Within GGA-PBEsol, AlHfZrNbO8 in I-4 is found to have a mean atomic volume of 10 Å³ per atom.